crystal	space group	system	method	remark	result
AgSnBi	F-43m	Mg substituting for Ag, 1 in 8	LAK	-	N(E) within ~0.4 eV of E_F 0.333 states/eV per atom
tetragonal ordered SnSi1.5Ge1.5C	I-4m2	-	DFT-PBEsol	-	N(E) within ~0.4 eV of E_F 0.155 states/eV per atom
MgPt2Al	P4/mmm	neutral Al vacancy, 32-atom cell	DFT-HSE06	-	N(E) within ~0.4 eV of E_F 0.175 states/eV per atom
tetragonal BaLaBi	I4/mmm	-	vdW-DF	-	N(E) within ~0.4 eV of E_F 1.074 states/eV per atom
tetragonal RbIn4	I4/mmm	-	HISS	-	N(E) within ~0.4 eV of E_F 0.286 states/eV per atom
AlB2-type tantalum diboride	-	-	PBEsol+SOC	-	N(E) within ~0.4 eV of E_F 0.332 states/eV per atom
trigonal Ti10Sn7	P-31m	-	DFT-HSE06	-	N(E) within ~0.4 eV of E_F 0.594 states/eV per atom
monoclinic MoAl4	Cm	-	optB86b-vdW	-	N(E) within ~0.4 eV of E_F 0.370 states/eV per atom
Sc2IrAl	Fm-3m	neutral Sc vacancy, 32-atom cell	DFT-HSE06	-	N(E) within ~0.4 eV of E_F 0.414 states/eV per atom
hexagonal CrNi7	P-6m2	Au at the Ni position (site 3 of 3), site fraction 1/21	DFT-HSE06	doubtful: the cell isn't fully relaxed	N(E) within ~0.4 eV of E_F 0.292 states/eV per atom; spin polarisation of the electronic states near the Fermi level -2.61 %; total magnetic moment per cell 30.26 μB; largest local magnetic moment (spin contribution) 3.627 μB
orthorhombic TaNb2WSe8	Imm2	neutral W-on-Nb antisite defect, 24-atom supercell	HSE06+D3(BJ)	doubtful: the cell's symmetry or starting geometry may have kept it from a lower structure	N(E) within ~0.4 eV of E_F 0.368 states/eV per atom
TiAl3-type Pd3In	-	Si at the Pd position (site 2 of 2), site fraction 1/24	DFT-r2SCAN	-	N(E) within ~0.4 eV of E_F 0.394 states/eV per atom
trigonal ordered W0.25Mo0.75Fe2	P3m1	-	r²SCAN+rVV10	-	N(E) within ~0.4 eV of E_F 0.788 states/eV per atom; spin polarisation of the electronic states near the Fermi level -6.28 %; largest local magnetic moment (spin contribution) 2.736 μB
monoclinic Ta2NbRu4Co5	Pm	neutral vacant Ta site (next to 6 Co and 6 Ru), 24-atom supercell	MVS	-	N(E) within ~0.4 eV of E_F 1.327 states/eV per atom
trigonal Pt2BiTe3	P-3m1	neutral Te-on-Bi antisite defect, 36-atom supercell	DFT-r2SCAN	-	N(E) within ~0.4 eV of E_F 0.374 states/eV per atom
monoclinic Ba2AuS3	C2/m	Cu at the Au position, site fraction 1/5	WC	-	N(E) within ~0.4 eV of E_F 0.099 states/eV per atom